Crystal, System, Theory, Remark, Mean Born effective charge of Li along a [e], Mean Born effective charge of Li along b [e], Mean Born effective charge of Li along c [e], Mean Born effective charge of Mg along a [e], Mean Born effective charge of Mg along b [e], Mean Born effective charge of Mg along c [e]
rock-salt MgO with 2 Zr for Mg and 4 Li for Mg in 16 formula units, "lowest arrangement found, stress-free, space group C2/m, pseudocubic axes a ≤ b ≤ c", PBEsol on r²SCAN+rVV10 geometries, not checked against measurements, 1.18, 1.07, 1.07, 1.98, 2.04, 2.04